Relaxed structures from a DFT study of an O vacancy near the interface of amorphous Al2O3 on amorphous SiO2

They can include metastable forms and reference structures, such as a clean host or a free molecule. Learned potentials proposed many of the starting structures, and made any amorphous part.

A reaction's end (Al52H2O147Si35), relaxed in r2SCAN:
236
Lattice="11 0 0 0 11 0 0 0 24.3453" pbc="T T T"
Al 2.388 8.422 0.035
Al 5.348 1.012 0.126
Al 2.498 2.922 0.137
O 2.878 6.348 0.192
Si 7.133 7.435 0.237
O 4.195 8.708 0.342
O 1.046 1.961 0.361
Si 8.902 5.17 0.406
O 4.074 2.177 0.506
Al 6 4.831 0.578
O 2.39 10.303 0.588
Al 0.884 0.222 0.751
Al 10.517 2.82 0.837
O 7.651 4.364 1.131
O 9.44 1.546 1.163
O 6.071 6.56 1.164
Al 9.855 7.775 1.229
O 8.097 8.328 1.237
O 9.542 6.053 1.646
Al 3.846 10.011 1.603
O 5.139 0.202 1.73
O 1.867 8.007 1.685
O 2.633 3.723 1.76
Al 2.383 6.324 1.926
O 5.435 4.129 2.072
Al 4.168 2.971 2.177
O 10.914 3.556 2.393
O 0.625 10.871 2.5
Al 8.51 1.283 2.557
O 10.522 8.545 2.598
Al 7.412 9.11 2.823
O 7.496 10.854 2.778
O 1.186 5.55 2.946
Al 5.433 6.798 2.901
O 5.795 8.489 2.925
Al 1.263 9.196 2.871
Al 7.132 4.13 2.994
Al 10.318 5.16 2.989
O 7.088 2.291 3.085
Al 5.928 0.882 3.248
Al 1.513 3.697 3.193
O 3.688 6.452 3.173
O 3.067 9.878 3.169
O 4.418 2.006 3.624
O 8.759 4.398 3.692
Al 0.327 0.881 3.917
O 1.663 2.005 3.879
O 6.366 5.64 3.918
O 9.611 1.377 3.951
O 8.384 8.391 4.075
O 10.168 6.288 4.319
Al 10.2 8.017 4.329
O 2.77 4.084 4.423
O 0.993 8.557 4.513
Al 3.854 10.304 4.669
O 5.539 10.842 4.663
Al 3.035 5.77 4.77
Al 3.156 2.354 4.982
Al 9.135 5.226 5.346
Al 9.425 2.4 5.389
O 10.902 3.33 5.401
O 0.253 10.902 5.452
O 2.994 0.55 5.595
O 3.569 8.838 5.625
Al 6.213 5.98 5.749
O 4.404 5.729 5.821
Al 7.896 8.238 5.796
O 7.996 6.411 6.006
Al 1.885 8.341 5.974
O 8.422 3.686 6.075
O 2.002 6.599 6.119
O 6.106 7.778 6.137
O 7.973 10.074 6.056
Al 6.508 0.071 6.181
O 9.844 8.375 6.171
Al 9.684 10.444 6.438
O 6.582 1.737 6.485
Al 1.6 0.156 6.584
O 9.508 1.259 6.715
O 3.521 2.973 6.68
O 10.318 5.503 6.719
Al 4.758 8.596 6.891
Al 10.976 3.934 7.022
O 6.104 4.628 7.004
Al 7.127 3.22 7.124
Al 4.345 4.555 7.267
O 5.654 10.058 7.297
O 1.693 9.523 7.361
Al 9.845 6.936 7.619
O 1.268 1.442 7.715
O 1.542 4.236 7.693
Al 1.851 5.949 7.829
Al 2.514 2.806 8.249
O 9.99 10.497 8.202
Al 10.496 1.292 8.336
O 10.145 3.097 8.384
O 3.542 5.849 8.358
O 0.494 6.985 8.456
O 8.741 8.108 8.48
O 4.035 8.735 8.512
H 7.164 0.69 8.777
H 6.871 1.406 8.766
O 8.8 5.704 8.779
O 7.375 3.394 8.94
O 4.279 3.584 8.965
Al 2.475 9.375 9.009
Al 5.865 9.544 9.028
Al 8.678 9.743 9.188
Al 9.021 4.054 9.354
Al 7.796 6.978 9.433
O 6.233 7.833 9.632
Al 5.841 3.657 9.837
O 5.141 10.987 9.775
O 1.929 2.712 9.944
O 2.493 10.849 9.975
O 10.856 0.961 10.175
Al 3.703 5.329 10.16
O 1.747 5.447 10.205
Al 0.695 6.891 10.237
O 1.921 8.215 10.311
O 5.599 5.263 10.447
Al 6.626 0.69 10.596
Al 1.601 1.212 10.815
O 9.418 9.803 10.775
O 8.297 1.159 10.869
O 9.809 4.121 10.91
O 5.931 2.409 11.12
O 4.01 6.862 11.15
Si 9.652 0.328 11.167
O 7.803 6.708 11.166
Al 5.874 6.934 11.249
O 10.342 7.229 11.205
Al 4.043 10.774 11.15
Al 1.495 3.934 11.283
Si 2.927 7.965 11.647
O 3.309 4.131 11.694
O 3.67 9.303 11.961
O 5.795 10.936 12.011
O 3.119 0.966 12.085
O 0.935 2.311 12.193
O 7.6 3.984 12.239
Si 9.079 7.052 12.169
Si 9.192 4.265 12.404
Si 6.439 2.978 12.626
O 0.893 4.89 12.645
O 10.164 0.552 12.687
O 1.961 7.336 12.757
O 6.041 7.776 12.792
O 9.284 5.725 13.072
O 8.611 8.233 13.167
Si 10.764 1.94 13.294
O 5.303 3.872 13.344
Si 3.692 4.02 13.29
O 9.711 3.132 13.399
O 6.873 1.706 13.533
Si 6.105 0.259 13.565
Si 1.622 5.954 13.577
Si 3.253 1.098 13.723
Si 7.111 8.414 13.809
O 3.106 2.683 14.018
O 3.067 5.307 14.054
O 6.925 10.021 14.149
O 4.669 0.522 14.255
O 2.144 0.189 14.453
O 0.131 1.68 14.837
O 0.669 6.402 14.78
O 7.056 7.718 15.267
Si 1.065 0.608 15.589
Si 10.972 6.517 16.213
O 0.263 10.347 16.15
O 10.324 7.985 16.445
O 9.791 5.429 16.452
O 1.829 1.317 16.799
Si 6.865 7.836 16.86
O 5.393 7.277 17.234
O 1.131 6.286 17.304
Si 10.68 9.331 17.262
O 7.077 9.415 17.314
O 8.146 1.187 17.605
O 7.795 6.73 17.587
O 1.698 3.742 17.669
Si 8.839 5.519 17.771
O 3.19 8.304 17.905
O 8.189 4.016 17.968
O 9.438 9.981 18.041
Si 1.864 2.214 18.118
Si 7.955 10.588 18.078
Si 1.857 5.232 18.265
O 3.417 5.675 18.281
Si 4.212 7.101 18.287
O 0.702 8.98 18.448
Si 8.007 2.519 18.595
O 3.295 2 18.851
O 9.756 6.059 19.002
Si 2.201 8.984 18.98
O 0.741 1.696 19.193
O 6.519 2.287 19.232
O 2.641 10.498 19.222
O 7.285 10.767 19.556
O 1.118 5.214 19.719
O 4.718 7.269 19.836
Si 3.329 0.771 19.91
O 9.053 2.421 19.856
O 4.832 0.402 20.232
Si 6.334 0.952 20.155
Si 10.677 5.723 20.293
O 2.333 8.111 20.339
Si 0.792 1.378 20.8
O 9.723 4.692 21.087
Si 3.667 7.526 21.052
O 2.375 1.188 21.178
Si 9.59 3.12 21.232
O 10.941 0.103 21.283
O 0.004 6.819 21.4
O 0.093 2.607 21.576
O 6.638 1.346 21.662
O 3.374 6.202 21.915
O 4.307 8.639 22.033
O 9.917 8.958 22.134
O 8.592 2.809 22.46
Si 10.096 10.5 22.546
Si 0.023 7.868 22.613
O 8.656 0.195 22.75
Si 7.719 1.501 22.836
O 1.531 8.371 22.908
O 2.489 4.075 23.238
Si 3.429 5.372 23.297
Si 5.055 9.162 23.333
O 5.118 10.735 23.36
O 6.473 8.385 23.496
O 4.961 4.916 23.594
O 8.012 6.251 23.87
O 10.84 10.514 23.963
O 10.517 7.362 24.064
O 6.879 1.737 24.192
O 10.014 4.192 24.215

A reaction's end (Al52H2O147Si35), relaxed in r2SCAN:
236
Lattice="11 0 0 0 11 0 0 0 24.3453" pbc="T T T"
Al 2.382 8.401 0.02
Al 5.335 0.991 0.132
Al 2.494 2.919 0.131
O 2.868 6.342 0.176
Si 7.118 7.416 0.219
O 1.044 1.956 0.345
O 4.188 8.688 0.334
Si 8.89 5.152 0.386
O 4.063 2.159 0.501
Al 5.989 4.814 0.567
O 2.386 10.286 0.563
Al 0.887 0.214 0.714
Al 10.511 2.809 0.815
O 9.416 1.548 1.13
O 7.642 4.345 1.113
O 6.062 6.544 1.153
Al 9.834 7.762 1.209
O 8.078 8.317 1.215
O 9.531 6.039 1.623
Al 3.832 9.994 1.593
O 5.123 0.187 1.737
O 1.861 7.996 1.673
O 2.635 3.717 1.755
Al 2.377 6.312 1.916
O 5.428 4.107 2.058
Al 4.161 2.949 2.174
O 10.914 3.545 2.368
Al 8.488 1.281 2.525
O 0.607 10.867 2.455
O 10.499 8.542 2.57
Al 7.398 9.104 2.797
Al 1.239 9.195 2.84
O 7.48 10.847 2.765
O 1.18 5.537 2.932
Al 5.431 6.785 2.893
O 5.782 8.479 2.914
Al 7.122 4.115 2.981
Al 10.313 5.147 2.965
O 7.069 2.277 3.09
Al 1.506 3.688 3.184
O 3.688 6.428 3.162
O 3.044 9.886 3.153
Al 5.918 0.863 3.26
O 4.412 1.994 3.629
O 8.757 4.375 3.661
Al 0.308 0.883 3.866
O 9.597 1.396 3.905
O 1.653 1.998 3.858
O 6.358 5.617 3.901
O 8.369 8.395 4.051
O 10.149 6.276 4.288
Al 10.184 8.005 4.308
O 2.752 4.063 4.436
O 0.968 8.544 4.47
Al 3.835 10.305 4.659
O 5.527 10.847 4.701
Al 3.055 5.745 4.761
Al 3.146 2.335 4.988
Al 9.414 2.42 5.337
Al 9.112 5.209 5.316
O 10.889 3.352 5.37
O 0.197 10.931 5.394
O 3.591 8.786 5.536
O 2.963 0.545 5.578
Al 6.221 5.935 5.748
O 4.417 5.675 5.817
Al 7.877 8.214 5.763
Al 1.895 8.341 5.904
O 8.351 3.655 6.013
O 7.977 6.395 5.956
O 2.03 6.596 6.089
O 9.817 8.337 6.148
O 7.937 10.042 6.082
O 6.084 7.733 6.158
Al 6.458 0.007 6.257
Al 9.648 10.477 6.409
Al 1.538 0.147 6.554
O 9.431 1.3 6.684
O 6.524 1.621 6.748
O 3.567 2.945 6.703
O 10.287 5.494 6.686
Al 4.676 8.502 6.868
Al 0.024 3.969 6.982
O 6.134 4.575 7.003
Al 7.141 3.146 7.157
O 1.72 9.519 7.215
Al 4.393 4.519 7.281
O 5.6 9.951 7.351
Al 9.905 6.92 7.615
O 1.27 1.5 7.658
O 1.599 4.242 7.656
Al 1.957 5.943 7.794
O 10.251 10.597 8.055
Al 2.518 2.794 8.231
Al 10.491 1.383 8.252
O 10.149 3.188 8.344
O 3.634 5.874 8.342
O 0.56 6.804 8.482
O 3.846 8.707 8.508
O 9.153 8.231 8.627
H 7.492 10.772 8.609
O 8.72 5.828 8.737
O 7.414 3.342 8.961
O 4.337 3.635 9.023
Al 5.395 9.447 9.034
H 7.844 10.241 8.992
Al 2.016 9.323 9.129
Al 9 4.167 9.294
Al 10.42 9.367 9.334
Al 7.976 7.269 9.469
O 6.355 8.077 9.683
Al 5.92 3.72 9.849
O 1.998 2.688 9.949
O 5.26 10.989 9.854
O 10.792 1.054 10.117
O 2.526 10.838 10.052
O 1.898 5.386 10.236
Al 3.811 5.354 10.156
Al 0.823 6.834 10.27
O 5.739 5.342 10.404
O 2.117 8.03 10.473
O 8.168 1.144 10.701
O 9.428 9.868 10.711
Al 6.492 0.868 10.808
Al 1.573 1.206 10.798
O 9.68 4.205 10.893
Si 9.555 0.407 11.059
O 5.918 2.543 11.233
O 7.914 6.849 11.168
O 10.467 7.28 11.238
Al 4.001 10.764 11.208
Al 1.643 3.917 11.323
O 4.174 6.8 11.282
Al 6.013 6.977 11.281
O 3.403 4.085 11.811
Si 3.083 7.896 11.786
O 3.813 9.266 12.01
O 5.745 0.008 12.131
O 3.13 0.947 12.179
O 0.938 2.309 12.171
Si 9.184 7.148 12.197
O 7.574 4.094 12.411
Si 9.179 4.355 12.42
O 9.995 0.685 12.592
O 0.961 4.936 12.616
Si 6.433 3.067 12.772
O 6.165 7.813 12.829
O 2.154 7.34 12.967
O 9.333 5.809 13.083
Si 10.728 1.978 13.247
O 8.722 8.327 13.205
O 9.769 3.24 13.397
Si 3.687 3.985 13.425
O 6.891 1.742 13.592
O 5.298 3.883 13.556
Si 1.65 5.943 13.65
Si 6.109 0.298 13.681
Si 3.258 1.062 13.813
Si 7.213 8.466 13.852
O 3.082 2.64 14.118
O 3.025 5.231 14.212
O 6.979 10.069 14.2
O 4.685 0.54 14.394
O 2.15 0.135 14.521
O 0.092 1.617 14.765
O 0.607 6.376 14.784
O 7.148 7.751 15.3
Si 1.012 0.584 15.585
O 0.195 10.333 16.148
Si 10.924 6.51 16.221
O 9.744 5.422 16.467
O 10.268 7.975 16.458
O 1.72 1.331 16.802
Si 6.866 7.846 16.882
O 5.374 7.298 17.195
O 1.095 6.297 17.304
Si 10.64 9.319 17.274
O 7.054 9.421 17.352
O 8.126 1.185 17.632
O 1.693 3.761 17.648
O 7.757 6.725 17.636
Si 8.807 5.514 17.795
O 3.184 8.336 17.896
O 8.156 4.012 17.991
Si 1.821 2.234 18.111
O 9.416 9.973 18.079
Si 7.936 10.589 18.115
Si 1.842 5.247 18.253
O 3.399 5.702 18.253
Si 4.2 7.123 18.262
O 0.683 8.961 18.437
Si 7.978 2.518 18.621
O 3.261 1.989 18.818
O 9.742 6.048 19.012
Si 2.179 8.986 18.976
O 0.705 1.759 19.209
O 2.582 10.507 19.238
O 6.488 2.287 19.25
O 7.264 10.773 19.591
O 1.113 5.212 19.711
O 4.713 7.276 19.812
Si 3.294 0.78 19.9
O 9.023 2.422 19.881
O 4.796 0.401 20.221
Si 6.299 0.953 20.175
Si 10.675 5.718 20.294
O 2.325 8.097 20.323
Si 0.766 1.392 20.804
Si 3.663 7.519 21.034
O 9.73 4.689 21.099
O 10.94 0.083 21.237
O 2.354 1.221 21.171
Si 9.557 3.122 21.258
O 10.999 6.825 21.387
O 0.042 2.575 21.627
O 6.585 1.349 21.685
O 3.375 6.193 21.897
O 4.293 8.634 22.019
O 9.899 8.96 22.116
O 8.527 2.842 22.466
Si 10.087 10.506 22.508
Si 0.01 7.874 22.599
O 8.655 0.223 22.7
Si 7.692 1.505 22.838
O 1.52 8.37 22.894
O 2.483 4.068 23.227
Si 3.423 5.364 23.282
Si 5.043 9.145 23.323
O 5.109 10.717 23.362
O 6.458 8.361 23.473
O 4.953 4.907 23.581
O 8 6.234 23.851
O 10.835 10.531 23.921
O 10.502 7.363 24.046
O 6.871 1.709 24.21
O 10.009 4.183 24.194

A reaction's end (Al52H2O147Si35), relaxed in HSE06:
236
Lattice="11 0 0 0 11 0 0 0 24.3453" pbc="T T T"
Al 2.367 8.408 0.03
Al 5.338 0.999 0.126
Al 2.491 2.918 0.14
O 2.866 6.343 0.191
Si 7.108 7.42 0.241
O 4.168 8.709 0.339
O 1.036 1.963 0.352
Si 8.875 5.154 0.4
O 4.062 2.161 0.504
Al 5.978 4.825 0.583
O 2.354 10.29 0.572
Al 0.857 0.224 0.724
Al 10.502 2.812 0.83
O 7.627 4.355 1.129
O 9.428 1.54 1.158
O 6.05 6.55 1.169
Al 9.827 7.76 1.217
O 8.073 8.313 1.234
O 9.534 6.037 1.625
Al 3.807 10.022 1.585
O 5.116 0.195 1.734
O 1.859 7.999 1.683
O 2.633 3.705 1.764
Al 2.378 6.32 1.928
O 5.421 4.105 2.068
Al 4.159 2.944 2.178
O 10.913 3.55 2.376
Al 8.483 1.281 2.542
O 0.598 10.873 2.467
O 10.5 8.539 2.572
Al 7.397 9.106 2.813
Al 1.233 9.202 2.843
O 7.471 10.85 2.772
O 1.183 5.534 2.933
Al 5.429 6.784 2.91
O 5.794 8.47 2.939
Al 7.114 4.117 2.989
Al 10.312 5.147 2.97
O 7.064 2.277 3.091
Al 1.507 3.691 3.188
O 3.686 6.43 3.172
O 3.042 9.9 3.152
Al 5.912 0.864 3.259
O 4.402 1.99 3.631
O 8.751 4.38 3.665
Al 0.301 0.891 3.877
O 9.589 1.397 3.921
O 1.643 2.006 3.871
O 6.351 5.612 3.909
O 8.379 8.409 4.061
O 10.147 6.277 4.288
Al 10.184 8.005 4.314
O 2.752 4.063 4.439
O 0.966 8.553 4.474
Al 3.832 10.319 4.658
O 5.524 10.857 4.706
Al 3.059 5.742 4.766
Al 3.138 2.338 4.991
Al 9.411 2.425 5.349
Al 9.11 5.211 5.317
O 10.878 3.361 5.375
O 0.191 10.935 5.399
O 3.598 8.799 5.535
O 2.954 0.552 5.579
O 4.418 5.675 5.822
Al 6.219 5.937 5.754
Al 7.883 8.214 5.768
Al 1.905 8.349 5.899
O 8.351 3.659 6.019
O 7.972 6.396 5.951
O 2.038 6.605 6.085
O 7.939 10.043 6.089
O 6.088 7.734 6.171
O 9.813 8.332 6.153
Al 6.462 0.012 6.258
Al 9.645 10.484 6.413
Al 1.532 0.148 6.556
O 9.431 1.303 6.692
O 6.533 1.624 6.744
O 3.56 2.95 6.711
O 10.284 5.501 6.686
Al 4.683 8.517 6.866
Al 0.011 3.974 6.986
O 6.13 4.573 6.999
Al 7.138 3.149 7.157
O 1.732 9.524 7.21
Al 4.392 4.52 7.285
O 5.606 9.96 7.355
Al 9.91 6.923 7.62
O 1.266 1.504 7.656
O 1.587 4.246 7.653
Al 1.955 5.944 7.785
O 10.259 10.6 8.051
Al 10.491 1.386 8.249
Al 2.503 2.801 8.224
O 10.143 3.19 8.346
O 3.627 5.872 8.334
O 0.565 6.799 8.486
O 3.859 8.71 8.505
O 9.165 8.23 8.631
H 7.484 10.684 8.621
O 8.724 5.834 8.736
O 7.411 3.35 8.957
O 4.346 3.651 9.03
Al 5.407 9.446 9.036
Al 2.026 9.321 9.129
H 7.834 10.194 9.058
Al 8.993 4.173 9.29
Al 10.439 9.366 9.327
Al 7.988 7.273 9.472
O 6.366 8.073 9.68
O 2.011 2.686 9.945
Al 5.926 3.724 9.856
O 5.263 10.981 9.863
O 10.795 1.054 10.107
Al 3.82 5.354 10.14
O 2.528 10.836 10.056
O 1.911 5.381 10.239
Al 0.832 6.826 10.274
O 5.746 5.345 10.403
O 2.119 8.027 10.476
O 8.165 1.115 10.68
O 9.455 9.863 10.707
Al 6.491 0.865 10.814
Al 1.575 1.205 10.788
O 9.649 4.203 10.893
Si 9.56 0.403 11.044
O 5.939 2.546 11.238
O 7.92 6.85 11.166
O 10.472 7.274 11.234
Al 3.999 10.758 11.21
Al 1.668 3.913 11.327
O 4.181 6.798 11.264
Al 6.018 6.976 11.27
O 3.416 4.075 11.82
Si 3.092 7.887 11.78
O 3.821 9.256 12.001
O 5.737 0.014 12.135
O 3.129 0.932 12.187
O 0.943 2.305 12.158
Si 9.19 7.144 12.193
O 7.574 4.092 12.448
Si 9.175 4.352 12.423
O 9.992 0.694 12.573
O 0.98 4.932 12.613
Si 6.436 3.058 12.786
O 6.167 7.805 12.817
O 2.176 7.326 12.966
O 9.342 5.806 13.076
Si 10.733 1.975 13.23
O 8.718 8.314 13.205
O 9.785 3.241 13.389
Si 3.691 3.97 13.432
O 6.892 1.729 13.596
O 5.298 3.862 13.57
Si 1.667 5.934 13.649
Si 6.107 0.29 13.683
Si 3.262 1.049 13.816
Si 7.208 8.455 13.843
O 3.086 2.625 14.118
O 3.032 5.215 14.218
O 6.976 10.057 14.188
O 4.688 0.53 14.401
O 2.159 0.123 14.528
O 0.095 1.598 14.742
O 0.624 6.372 14.78
O 7.124 7.745 15.29
Si 1.015 0.581 15.576
Si 10.94 6.51 16.214
O 0.205 10.337 16.152
O 10.293 7.976 16.45
O 9.758 5.427 16.457
O 1.713 1.352 16.78
Si 6.863 7.84 16.873
O 5.377 7.295 17.211
O 1.105 6.294 17.296
Si 10.653 9.317 17.271
O 7.064 9.413 17.335
O 8.13 1.177 17.609
O 7.759 6.716 17.611
O 1.687 3.766 17.661
Si 8.809 5.509 17.774
O 3.192 8.329 17.908
O 8.159 4.006 17.953
Si 1.821 2.236 18.098
O 9.421 9.968 18.064
Si 7.942 10.584 18.093
Si 1.842 5.251 18.256
O 3.398 5.699 18.263
Si 4.204 7.115 18.275
O 0.694 8.963 18.436
Si 7.984 2.515 18.588
O 3.262 1.988 18.794
O 9.729 6.041 19.001
Si 2.187 8.986 18.979
O 0.712 1.742 19.19
O 6.497 2.287 19.221
O 2.589 10.507 19.226
O 7.262 10.773 19.562
O 1.103 5.234 19.707
O 9.029 2.432 19.844
O 4.713 7.261 19.825
Si 3.296 0.785 19.877
Si 6.301 0.954 20.142
O 4.798 0.411 20.19
Si 10.66 5.726 20.286
O 2.338 8.111 20.333
Si 0.773 1.396 20.786
Si 3.667 7.517 21.044
O 2.361 1.229 21.147
O 9.722 4.69 21.085
O 10.948 0.098 21.242
Si 9.558 3.123 21.224
O 10.974 6.829 21.385
O 0.048 2.59 21.585
O 6.586 1.339 21.654
O 3.374 6.198 21.913
O 4.304 8.627 22.028
O 9.906 8.972 22.103
O 8.532 2.826 22.428
Si 10.088 10.514 22.501
Si 10.995 7.875 22.6
O 8.653 0.22 22.685
Si 7.689 1.5 22.805
O 1.504 8.355 22.909
O 2.486 4.072 23.243
Si 3.42 5.369 23.297
Si 5.035 9.151 23.335
O 5.094 10.721 23.367
O 6.449 8.373 23.506
O 4.949 4.915 23.596
O 7.98 6.235 23.872
O 10.824 10.542 23.916
O 10.468 7.376 24.041
O 6.87 1.708 24.176
O 9.976 4.171 24.207

A reaction's end (Al52H2O147Si35), relaxed in HSE06:
236
Lattice="11 0 0 0 11 0 0 0 24.3453" pbc="T T T"
Al 2.428 8.392 0.055
Al 5.396 0.967 0.165
Al 2.551 2.891 0.161
O 2.911 6.321 0.212
Si 7.16 7.382 0.263
O 1.096 1.936 0.382
Si 8.922 5.116 0.425
O 4.233 8.671 0.374
O 4.116 2.127 0.533
Al 6.026 4.791 0.607
O 2.441 10.264 0.615
Al 0.944 0.194 0.752
Al 10.554 2.774 0.855
O 9.475 1.51 1.192
O 7.674 4.322 1.158
O 6.103 6.516 1.198
Al 9.878 7.731 1.246
O 8.123 8.28 1.255
O 9.588 6.003 1.645
Al 3.891 9.967 1.644
O 1.919 7.984 1.709
O 5.178 0.169 1.778
O 2.69 3.676 1.784
Al 2.427 6.301 1.945
O 5.471 4.072 2.096
Al 4.211 2.906 2.208
O 10.965 3.513 2.402
O 0.672 10.844 2.495
Al 8.533 1.242 2.573
O 10.569 8.503 2.604
Al 7.443 9.068 2.836
O 7.526 10.81 2.808
O 1.226 5.511 2.942
Al 5.472 6.76 2.932
O 5.827 8.451 2.943
Al 1.305 9.175 2.887
Al 7.157 4.082 3.013
Al 10.356 5.107 2.993
O 7.117 2.242 3.126
Al 1.563 3.673 3.199
O 3.726 6.419 3.195
O 3.117 9.855 3.216
Al 5.968 0.828 3.319
O 4.452 1.957 3.667
O 8.79 4.346 3.689
Al 0.364 0.874 3.892
O 1.695 1.993 3.905
O 6.397 5.592 3.939
O 9.642 1.345 3.955
O 8.425 8.329 4.059
O 10.202 6.229 4.317
Al 10.246 7.954 4.327
O 2.805 4.056 4.442
O 1.04 8.518 4.518
Al 3.906 10.292 4.723
Al 3.073 5.738 4.788
O 5.597 10.816 4.77
Al 3.184 2.326 5.015
Al 9.158 5.167 5.341
Al 9.425 2.385 5.374
O 10.876 3.347 5.387
O 0.305 10.883 5.398
O 3.017 0.53 5.63
O 3.657 8.82 5.682
O 4.44 5.707 5.834
Al 6.251 5.936 5.771
Al 7.937 8.202 5.777
O 8.034 6.373 6.007
Al 1.961 8.321 5.964
O 8.056 10.037 6.01
O 8.376 3.632 6.057
O 2.037 6.58 6.119
O 6.15 7.735 6.143
O 9.874 8.31 6.145
Al 6.601 0.004 6.323
Al 9.769 10.44 6.349
Al 1.596 0.138 6.596
O 9.535 1.228 6.689
O 6.567 1.654 6.654
O 3.547 2.968 6.704
O 10.314 5.473 6.722
Al 10.994 3.923 7.013
O 6.113 4.591 7.035
Al 4.836 8.553 6.962
Al 7.12 3.162 7.168
Al 4.351 4.553 7.28
O 1.758 9.496 7.327
O 5.833 9.926 7.451
Al 9.816 6.918 7.573
O 1.287 1.482 7.676
O 1.555 4.235 7.678
Al 1.84 5.947 7.834
O 10.399 10.437 8.032
Al 10.517 1.313 8.266
Al 2.519 2.814 8.255
O 3.538 5.868 8.347
O 10.118 3.117 8.35
O 0.457 6.968 8.438
O 8.732 8.172 8.432
H 7.993 10.942 8.508
O 4.003 8.808 8.564
O 8.75 5.746 8.749
O 7.356 3.332 8.97
O 4.236 3.613 9
Al 2.399 9.392 9.013
Al 9.037 9.816 8.979
Al 5.633 9.549 9.187
Al 8.976 4.079 9.314
Al 7.78 7.056 9.398
O 6.181 7.816 9.567
O 5.003 0.17 9.728
O 1.886 2.72 9.941
Al 5.825 3.637 9.853
O 2.352 10.874 9.97
O 10.723 1.044 10.117
Al 3.692 5.301 10.135
O 1.718 5.442 10.167
Al 0.647 6.872 10.217
H 6.942 9.99 10.198
O 1.867 8.196 10.276
O 5.58 5.248 10.445
Al 6.494 0.637 10.677
O 9.428 9.864 10.658
Al 1.47 1.244 10.802
O 8.141 1.15 10.892
O 9.679 4.152 10.898
Si 9.534 0.389 11.112
O 3.977 6.841 11.105
O 7.77 6.754 11.121
Al 3.905 10.868 11.114
O 5.861 2.428 11.159
Al 5.846 6.917 11.203
O 10.302 7.266 11.181
Al 1.471 3.955 11.276
Si 2.906 7.956 11.581
O 3.264 4.138 11.703
O 3.673 9.3 11.781
O 5.565 0.014 12.055
O 2.951 0.954 12.115
Si 9.031 7.091 12.138
O 0.829 2.356 12.163
O 7.506 4.01 12.316
Si 9.095 4.3 12.398
O 10.07 0.596 12.623
O 0.854 4.956 12.597
Si 6.355 2.982 12.663
O 1.97 7.377 12.742
O 5.986 7.75 12.753
O 9.219 5.767 13.042
O 8.539 8.279 13.118
Si 10.666 1.967 13.267
Si 3.615 4.026 13.305
O 9.65 3.183 13.393
O 5.216 3.857 13.397
Si 5.957 0.277 13.596
O 6.768 1.698 13.565
Si 1.585 6 13.55
Si 3.132 1.109 13.744
Si 7.034 8.419 13.767
O 2.99 2.697 14.013
O 2.999 5.32 14.056
O 6.791 10.017 14.1
O 4.541 0.552 14.316
O 2.035 0.189 14.469
O 0.622 6.459 14.74
O 0.01 1.66 14.804
O 7.005 7.729 15.228
Si 0.955 0.625 15.591
Si 10.966 6.535 16.195
O 0.188 10.364 16.189
O 9.807 5.428 16.444
O 10.309 7.99 16.468
O 1.718 1.374 16.771
Si 6.856 7.839 16.825
O 1.153 6.304 17.25
O 5.39 7.307 17.244
Si 10.663 9.324 17.302
O 7.103 9.413 17.271
O 7.781 6.711 17.523
O 8.153 1.175 17.603
O 1.716 3.78 17.664
Si 8.832 5.516 17.744
O 8.191 4.009 17.941
O 3.216 8.352 17.949
Si 1.841 2.248 18.095
O 9.429 9.959 18.105
Si 7.952 10.577 18.072
Si 1.857 5.271 18.245
O 3.413 5.717 18.285
Si 4.221 7.131 18.308
O 0.714 8.965 18.458
Si 8.011 2.516 18.579
O 3.286 1.984 18.776
O 9.723 6.076 18.986
Si 2.203 8.997 19.019
O 0.739 1.76 19.197
O 6.529 2.286 19.228
O 2.589 10.52 19.28
O 7.243 10.75 19.526
O 1.096 5.269 19.683
O 9.057 2.433 19.835
Si 3.314 0.809 19.889
O 4.734 7.264 19.856
Si 6.325 0.947 20.138
O 4.813 0.433 20.208
Si 10.655 5.754 20.272
O 2.36 8.113 20.369
Si 0.803 1.429 20.796
O 9.718 4.707 21.059
Si 3.688 7.511 21.077
O 2.394 1.291 21.155
Si 9.568 3.14 21.213
O 0.011 0.117 21.271
O 10.984 6.835 21.393
O 0.059 2.618 21.585
O 6.646 1.288 21.652
O 3.407 6.18 21.935
O 4.33 8.61 22.071
O 9.963 8.989 22.126
O 8.537 2.847 22.415
Si 10.158 10.527 22.53
Si 0.031 7.87 22.62
O 8.733 0.249 22.725
Si 7.731 1.501 22.81
O 1.547 8.327 22.943
O 2.536 4.046 23.266
Si 3.465 5.348 23.318
Si 5.092 9.118 23.367
O 5.171 10.686 23.406
O 6.5 8.326 23.519
O 4.994 4.896 23.621
O 8.028 6.193 23.895
O 10.905 10.533 23.941
O 10.495 7.365 24.057
O 6.908 1.707 24.179
O 10.021 4.129 24.231
